formula & symmetry & case & method & remark & result \\
\hline
orthorhombic C1 Cu1 Hf3 & Cmcm, orthorhombic & - & r²SCAN+SOC & - & electronic density of states near the Fermi level (within about 0.2 eV) 0.411 states/eV per atom \\
rhombohedral Al2 As1 Sb1 & R$\bar{3}$m, rhombohedral & - & DFT-HSE06 & - & electronic density of states near the Fermi level (within about 0.2 eV) 0.301 states/eV per atom; average v$_{F}$ 9.655 10⁵ m/s \\
PtNi4CuAl4 & Amm2 & (010) surface, 7.6 Å film & DFT-r2SCAN & - & electronic density of states near the Fermi level (within about 0.2 eV) 0.556 states/eV per atom \\
(100) orthorhombic Ca2 Mg1 Pt2 surface & Immm, orthorhombic & 8.6 Å film & r²SCAN+rVV10+SOC & doubtful & electronic density of states near the Fermi level (within about 0.2 eV) 0.416 states/eV per atom \\
(10$\bar{1}$0) rhombohedral Mo3 W5 surface & R32, rhombohedral & 6.1 Å film & optB88-vdW & - & electronic density of states near the Fermi level (within about 0.2 eV) 1.004 states/eV per atom \\
(10$\bar{1}$1) rhombohedral Co6 Nb5 Ta2 surface & R$\bar{3}$m, rhombohedral & 4.2 Å film & DFT-PBEsol & - & electronic density of states near the Fermi level (within about 0.2 eV) 1.321 states/eV per atom; spin polarization near E$_{F}$ -5.87 %; maximum local spin moment 0.651 μ_B \\
(100) tetragonal Sb2 Sc2 Y1 Zr1 surface & I4mm, tetragonal & 6.2 Å film & DFT-r2SCAN & - & electronic density of states near the Fermi level (within about 0.2 eV) 0.999 states/eV per atom \\
ZrMoTe4 & Cm & - & rev-vdW-DF2 & - & electronic density of states near the Fermi level (within about 0.2 eV) 0.641 states/eV per atom \\